First-principles data

Within r²SCAN+rVV10, the reaction Si-O + HF → Si-F + H-O of one molecule with one Si-O bond in carbon-doped oxide (SiCOH) with one CH3 for every three Si (amorphous Si₃₀C₁₀O₅₅H₃₀ model) (attack at Si bearing 3 O and 1 C, leaving O attached to 2 Si with a bond angle of 151°, at one 1.63 Å bond selected for a low-energy product) (remark: the glass is a bond-switching model) is found to have a zero-point shift in the energy of the molecular precursor state at the bond (free gas and empty glass as reference) of 0.09 eV, a ΔZPE‡ relative to the separated gas molecule and glass host of 0.00 eV and a zero-point vibrational energy correction to the reaction energy (isolated molecule and bare glass as reactants) of 0.10 eV.
Within r²SCAN+rVV10, the reaction Si-O + H2O → Si-OH + H-O of one molecule with one Si-O bond in compacted SiO₂ glass (for one representative 1.61 Å Si–O bond, attacked Si coordinated by 4 O, leaving O by 2 Si, Si–O–Si angle 143°) (remark: the glass is a bond-switching model; other bonds change too) is found to have a zero-point shift in the energy of the molecular precursor state at the bond (free gas and empty glass as reference) of 0.15 eV.
Within r²SCAN+rVV10, the reaction Si-C + NH3 → Si-NH2 + H-C of one molecule with one Si-C bond in Si₂₈B₂₄N₅₄C₈H₁₀ model of amorphous SiBCN with 8 at.% hydrogen (for one 1.93 Å Si–C bond selected for low transition-state energy, attacked Si coordinated by 3 N and 1 C, leaving C by 2 B and 2 Si, at 95°, 112° and 129° to the breaking bond) (remark: the glass is a bond-switching model; this glass's gap and easiest reactions may be those of defects) is found to have a zero-point shift in the energy of the molecular precursor state at the bond (free gas and empty glass as reference) of 0.15 eV, a ΔZPE‡ relative to the separated gas molecule and glass host of 0.08 eV and a zero-point vibrational energy correction to the reaction energy (isolated molecule and bare glass as reactants) of 0.11 eV.
The reaction Si-N + NH3 → Si-NH2 + H-N of one molecule with one Si-N bond in hydrogenated amorphous silicon carbonitride (SiCN:H) with 39% H (modelled as Si36N22C28H54) (at one 1.77 Å bond picked as typical, with the attacked Si bonded to 1 N and 3 C, and the leaving N to 3 Si at angles of 113° and 119° to the bond) was studied in r²SCAN+rVV10 (remark: the glass is a bond-switching model), where its zero-point shift in the energy of the molecular precursor state at the bond (free gas and empty glass as reference) equals 0.04 eV and its zero-point vibrational energy correction to the reaction energy (isolated molecule and bare glass as reactants) equals 0.06 eV.
The reaction Si-O + HCl → Si-Cl + H-O of one molecule with one Si-O bond in hybrid organosilica glass (SiCOH) with CH₂ substituted for one in four bridging oxygens (simulation cell Si₃₂C₁₆O₄₈H₃₂) (one typical bond, r = 1.63 Å, θ(Si–O–Si) = 140°, nearest neighbors of attacked Si: 3 O and 1 C, of leaving O: 2 Si) was studied in r²SCAN+rVV10 (remark: the glass is a bond-switching model), where its zero-point shift in the energy of the molecular precursor state at the bond (free gas and empty glass as reference) equals 0.05 eV.
The reaction Si-CH3 + NH3 → Si-NH2 + CH4 of one molecule with one Si-CH3 bond in organosilicate glass (SiCOH) with CH3/Si = 2/3 (Si₂₇C₁₈O₄₅H₅₄ model) (for one 1.83 Å Si–C bond selected for low transition-state energy, attacked Si coordinated by 3 O and 1 C, leaving C by 3 H and 1 Si, at 110°, 110° and 112° to the breaking bond) was studied in r²SCAN+rVV10 (remark: the glass is a bond-switching model), where its zero-point shift in the energy of the molecular precursor state at the bond (free gas and empty glass as reference) equals 0.14 eV, its ΔZPE‡ relative to the separated gas molecule and glass host equals -0.05 eV and its ZPVE correction to the reaction energy (free molecule and guest-free glass as reactants, by-product released to the gas phase) equals -0.01 eV.